| compound | symmetry | system | theory | isotropic part of the surface stress tensor (positive for tension) [N/m] |
|---|---|---|---|---|
| (100) Ni5Pt2 surface | No. 12 | a half layer of Ni termination above Ni and Ni | r²SCAN | 1.4 |